Pd2Al3Sn [Pn-3m] | PBEsol (remark: doubtful) | energy of mixing from PdAl2 and PdSn2 in the Fm-3m structure 14.85 meV/atom